{"compound": "Ba4 O1 Rb1 Sb3", "space_group": "I4/mcm, no. 140", "method": "r2SCAN+rVV10", "Bader volume averaged over Rb sites [Å3]": 28.5, "Bader volume averaged over Ba sites [Å3]": 30.6, "Bader volume averaged over Sb sites [Å3]": 53.3, "Bader volume averaged over O sites [Å3]": 19.3}
{"compound": "Cr4 Ta1 Ti1", "space_group": "F-43m, no. 216", "method": "r2SCAN", "remark": "metallic, and in good metals electrons carry most of the heat", "K/G": 2.61, "compressional wave velocity [km s⁻¹]": 6.30, "transverse sound velocity [km s⁻¹]": 3.17, "average elastic wave velocity v_m [km s⁻¹]": 3.56, "θ_D [K]": 446, "minimum lattice thermal conductivity κ_min [W/(m K)]": 1.2}
{"compound": "Ge2 Sb1 Ti8", "space_group": "C2/m, no. 12", "method": "r2SCAN", "Ge-site V_zz [×10²¹ V/m²]": 4.98, "germanium electric field gradient (EFG) asymmetry parameter": 0.38, "magnitude of e²qQ/h at the Ge site [MHz]": 23.6, "highest nuclear quadrupole resonance frequency of germanium [MHz]": 3.89, "Sb-site V_zz [×10²¹ V/m²]": -7.21, "antimony electric field gradient (EFG) asymmetry parameter": 0.26}
{"compound": "ordered In0.5Al0.5As", "space_group": "R3m, no. 160", "method": "r2SCAN+rVV10", "hole eff. mass (ab plane) [m_0]": 0.29, "hole effective mass along c [m_0]": 1.4}
{"compound": "Ga1 Mg1 Sc1 Sn1", "space_group": "Pmmm, no. 47", "method": "r2SCAN", "unscreened intraband plasma energy [eV]": 5.78, "lowest of the three principal unscreened plasma energies [eV]": 5.66, "lowest plasmon energy ħω_pl [eV]": 14.02, "plasmonic quality factor −ε_1/ε_2 at 633 nm": 0.35, "solar absorptance of an opaque sample [%]": 35, "luminous transmittance of a 10 nm thick film [%]": 19}
{"compound": "Mg3CoO4", "space_group": "Cmmm", "method": "r2SCAN+U", "elastic stiffness C11 [GPa]": 346, "elastic stiffness C12 [GPa]": 106, "elastic stiffness C13 [GPa]": 68.8, "elastic stiffness C22 [GPa]": 304, "elastic stiffness C23 [GPa]": 109, "elastic stiffness C33 [GPa]": 340}
{"compound": "La1 O8 P2 V1", "space_group": "C2, no. 5", "method": "r2SCAN+U", "maximum spin moment within an atomic sphere [μB]": 1.51}
{"compound": "Se3 Sn1 Sr1", "space_group": "Pnma, no. 62", "method": "HSE06", "theoretical min. direct gap [eV]": 1.10, "theoretical E_g^SOC [eV]": 0.67, "theoretical minimum direct band gap with spin-orbit coupling [eV]": 1.07}
{"compound": "YCu3Ga2", "space_group": "P63/mmc", "method": "r2SCAN", "g(E_F) [per eV per atom]": 0.39}
{"compound": "Al1 Hf10 Nb1 Sb4", "space_group": "I422, no. 97", "method": "r2SCAN", "average QTAIM charge of Hf [e]": 0.92, "average QTAIM charge of Nb [e]": -1.37, "average QTAIM charge of Al [e]": -1.10, "average QTAIM charge of Sb [e]": -1.67}
{"compound": "Fe1 Pd3", "space_group": "R-3m, no. 166", "method": "r2SCAN", "Bader volume averaged over Fe sites [Å3]": 11.2, "Bader volume averaged over Pd sites [Å3]": 15.5}
{"compound": "Cl1 O4 Sb2 Tb1", "space_group": "P4/mmm, no. 123", "method": "r2SCAN", "enthalpy of formation [eV atom⁻¹]": -2.21}
{"compound": "Pd8 Sb2 Zn1", "space_group": "Immm, no. 71", "method": "r2SCAN", "unscreened plasma frequency [eV]": 4.35, "rms electron group velocity at E_F [×10⁵ m/s]": 6.39, "resistivity–mean free path product (ρλ) [×10⁻¹⁶ Ω m²]": 17.5, "smallest principal plasma frequency [eV]": 4.07, "largest intraband plasma frequency [eV]": 4.86, "electrical resistivity times electron mean free path (ρ·λ) for transport along the best axis [×10⁻¹⁶ Ω m²]": 14.1}
{"compound": "Pb2 Ra1 S3", "space_group": "Immm, no. 71", "method": "r2SCAN+rVV10", "hole effective mass along the b axis [m_0]": 0.34, "hole effective mass along c [m_0]": 0.40, "effective hole mass parallel to a [m_0]": 0.79}
{"compound": "K5 O5 Pu1", "space_group": "C2/c, no. 15", "method": "r2SCAN+U", "per-atom electron population of the occupied O(2p) states": 4.9, "normalized first moment of the occupied O 2p projected density of states about the VBM [eV]": -2.06}
{"compound": "K3Tb2YO6", "space_group": "C2/m", "method": "r2SCAN", "mean atomic volume [A^3/atom]": 16.2}